Experiment gives unstrained CoFe (Pm-3m) an ordered moment of 2.9 μB (for Fe). According to DFT-r2SCAN, B2 CoFe (uniaxial strain ε = -0.8% along [001]) has a density of states N(E) averaged over approximately EF ± 0.2 eV of 0.346 states/eV per atom, an average electron speed at the Fermi level of 6.636 10⁵ m/s, a spin polarisation in the vicinity of the Fermi level of -25.69 %, a largest atomic spin magnetic moment of 3.093 Bohr magnetons, a μ_orb of the most magnetic element of 0.044 Bohr magnetons and a strain energy of 0.443 meV/atom.
At the PET-MAD-S 1.6 (machine-learned potential) level, Pb2CdSnTe4 in No. 65 shows a Hill shear modulus of 19.78 GPa, a polycrystalline Young's modulus (Hill) of 50.95 GPa, a VRH Poisson's ratio of 0.288, a polycrystalline P-wave velocity of 3.015 km s⁻¹, an isotropic aggregate VS of 1.644 km s⁻¹ and a Debye characteristic temperature from elastic data of 170.6 K.
At the r2SCAN+D3(BJ) level, C2N2Te3 in No. 62 shows an effective mass of electrons of 0.64 m₀.
At the DFT-PBEsol level, Rh2CoPb in No. 139 shows a polycrystalline Young's modulus (Hill) of 162.7 GPa, a c11 of 229.2 GPa, a c12 of 164.6 GPa, a c13 of 174.7 GPa, a c33 of 262.4 GPa and a c44 of 87.33 GPa.
At the DFT-PBEsol level, ZrTiMo2Si2 in Pmn21 shows a ΔEf of -0.71 eV per atom.
At the DFT-HSE06 level, ScPt2Co in No. 123 shows a calculated energy gap of 0.00 eV.
At the r2SCAN+D3(BJ) level, C7H8O2Te in No. 2 (at a pressure of 1 GPa) shows an effective mass of electrons of 1.94 m₀.
At the DFT-PBEsol level, CoRu2Sb in No. 225 (+3% biaxial (111) strain at constant perpendicular cell length) shows an average nearest-neighbour interatomic distance of 2.636 Å, a min. Ru–1NN distance of 2.631 Å and a maximum first-shell Ru–neighbour separation r_max of 2.715 Å.